Ca4Ir [Pm-3m], neutral Ir vacancy, 40-atom cell by r2SCAN meta-GGA → DOS within ~0.4 eV of EF 0.656 states/eV per atom
Ba3Si2As4 [C2/c], (001) surface, 6.5 Å film by HISS+SOC → calculated band-gap energy 1.53 eV